Simulation summary

r2SCAN predicts that a substitutional Zr impurity at the La site paired with interstitial H in A-type La2O3 (charge -2, atom: Zr with 5 O at 2.06 to 2.22 Å, part of the defect) has a net Bader charge on Zr in the ground state of 1.99 e. r2SCAN on r2SCAN+rVV10 geometries gives a surface Zr atom (bonded to 6 O, and to O of the adsorbate; 1.6 Å below the adsorbate-free surface's top heavy atom) beside intact adsorbed CF3COOH on hydroxyl-covered monoclinic ZrO2(-111) with a bridging OH density of 4.5 × 10¹⁴ cm⁻² (coverage = 0.75/nm2) (remark: at best metastable, as a reacted form is lower; a bond of the surface opens) a net Bader charge of the zirconium atom in the ground state of 2.63 e and a Q_Bader of Zr (final state, incl. core-hole charge) of 2.67 e. r2SCAN gives a substitutional La impurity at the Zr site paired with a vacant O site in HfZrO4 (Pc) (+1 charge state, polar o-phase, Hf and Zr ordered on alternate (001) planes, O site with O–Zr = 2.04–2.16 Å (×2) and O–Hf = 2.13 Å (×1)) a net Bader charge of one zirconium atom located 3.0 Å from the centre of the defect of 2.63 e, a net Bader charge of one hafnium atom located 3.0 Å from the centre of the defect of 2.59 e, a net Bader charge of one oxygen atom located 3.1 Å from the centre of the defect of -1.37 e, a net Bader charge of one oxygen atom located 3.2 Å from the centre of the defect of -1.35 e, a net Bader charge of one oxygen atom located 3.3 Å from the centre of the defect of -1.32 e and a net Bader charge of one oxygen atom located 3.4 Å from the centre of the defect of -1.33 e. r2SCAN gives interstitial Zr in amorphous MoN (starting positions at the largest voids, after relaxation, mean over sites) (remark: a learned potential made the glass) a QTAIM charge of Zr at the saddle point of the hop with the smallest migration barrier of 2.13 e, a Bader volume of Zr at the transition state of the easiest hop of 11.6 Å3, an atomic magnetic moment of Zr at the saddle of the minimum-barrier hop of 0 μB and a NN distance of Zr (saddle point, lowest-barrier hop) of 2.09 Å. r2SCAN gives interstitial Zr in amorphous Ru70Ta30 (starting positions at the largest voids, after relaxation, mean over sites) (remark: a learned potential made the glass) a Bader charge of Zr at its equilibrium site of 1.47 e, an atomic volume of Zr at its relaxed site from Bader analysis of 12.8 Å3, a m_Zr at the local minimum of 0 μB and a shortest Zr–X distance (X = any atom), relaxed geometry of 2.57 Å.